Calculated properties

Within GGA-PBE, the (010) surface plane of beta-TaNO (space group P21/c, #14) (10.1 Å film) is found to have an electron affinity (EA) of 2.60 eV.
The (11-20) surface plane of rhombohedral ZnGeN2 (space group R3m, #160) (8.1 Å film) was studied in GGA-PBE, where its electron affinity (EA) equals 5.07 eV.
The (0001) surface plane of hexagonal Si3As3N (space group P63/m, #176) (7.7 Å film) was studied in GGA-PBEsol, where its electron affinity (EA) equals 4.20 eV.
The (11-20) surface of pilsenite (Bi4Te3) (space group R-3m) (8.9 Å film) was studied in GGA-PBEsol, where its electron affinity (EA) equals 4.04 eV.
O substituting for C in a sheet of C (1 in 32) was studied in GGA-PBEsol, where its electron affinity (EA) equals 3.55 eV.
The (010) surface plane of orthorhombic KCdCl3 (space group Pnma, #62) (4.1 Å film) was studied in HSE06 hybrid DFT, where its electron affinity (EA) equals 2.89 eV.
Within rev-vdW-DF2, a sheet of GeBrI (space group P3m1) (3 layers) (remark: doubtful) is found to have an electron affinity (EA) of 3.86 eV.
The (110) surface plane of chalcopyrite CuInSe2 (space group I-42d, #122) (6.1 Å film) was studied in GGA-PBE, where its electron affinity (EA) equals 4.29 eV. In the lab, CuInSe2 (chalcopyrite, I-42d) shows an electron affinity of 4.6 eV (300 K).